formula	case	method	remark	result
substrate-free HfO2 film with a thickness of 8 cation layers, cut parallel to the (101) plane of the polar Pca21 crystal	polar axis: c, adsorbed H2O: 4 per face, cell area: 36 Å²	r²SCAN+rVV10	not checked against measurements; it may have no barrier to the lower form; some molecules are loosely bound and turn easily; sensitive to the arrangement of H; only metastable; the k-mesh can miss a band edge	electron affinity E_vac − EC (bulk EC, surface with negative bound polarization charge) 1.93 eV
6-cation-layer unsupported (101) slab of anatase TiO2 (space group I41/amd)	2×1 cell with bare faces: 2 Sc substituted for Ti, 1 V_O, 39 Å² cell, dopant layer = 2nd cation layer from the surface	one-shot HSE06 on r²SCAN+rVV10 orbitals and geometries	not checked against measurements; one-shot gaps come out too wide in this compound; the k-mesh can miss a band edge	depth of the conduction band minimum below the vacuum level of the face near the dopants 3.64 eV; surface electron affinity on the side of the slab furthest from the dopant atoms 4.18 eV; calculated band-gap energy (counting any surface states) 4.2 eV
substrate-free Hf0.5Zr0.5O2 film with a thickness of 12 cation layers, cut parallel to the (101) plane of the polar Pca21 crystal	1 O²⁻ per 74 Å² in excess on the positive surface with an equal deficit on the negative surface, 1×2 cell, Hf and Zr occupying alternate planes, polar along c	one-shot HSE06 on r²SCAN+rVV10 orbitals and geometries	not checked against measurements; the k-mesh can miss a band edge	bulk-referenced electron affinity (positive polarization face) 1.93 eV
unsupported (201) nanosheet comprising 12 cationic layers of antipolar Pbca-ZrO2	indices based on a 10.1 × 5.3 × 5.1 Å unit cell, bare surfaces	r²SCAN+rVV10	not checked against measurements; the k-mesh can miss a band edge	Eea relative to the bulk conduction-band edge (mean of both sides) 1.96 eV
free-standing α-PbO2-type (Pbcn) GeO2(001) slab with 6 cation layers	indices based on a 4.3 × 5.3 × 4.8 Å unit cell, bare surfaces	one-shot HSE06 on r²SCAN+rVV10 orbitals and geometries	not checked against measurements; the k-mesh can miss a band edge	Eea relative to the bulk conduction-band edge (mean of both sides) 5.98 eV